Ti2MnFe (110) (P4/mmm), 8.3 Å slab; DFT-r2SCAN (remark: doubtful); E_surf 2.1 J/m²
Ti3Ru4Al (I4/mmm), (100) surface, 10.7 Å film; r2SCAN+D3(BJ)-ATM; E_surf 3.0 J/m²